Simulation summary

Formula & Symmetry & Method & Remark & Result & expt. \\
\hline
TiO2 & #166 & PBE & doubtful & directionally averaged hole effective mass (harmonic mean) 1.326 m0 & TiO2 (anatase, I41/amd): hole mass 0.8 m_e (298 K) \\
CuAu-ordered Ga0.5Al0.5As & - & GFN1-xTB (tight binding) & - & ΔE vs. R3m order -4.961 meV/atom & - \\
BaMoSe4 & #88 & LDA & - & computed lowest direct bandgap 0.493 eV & - \\
In3P2As & #44 & PBEsol & - & lowest zone-centre optic mode frequency (negative when imaginary) 55.12 1/cm & - \\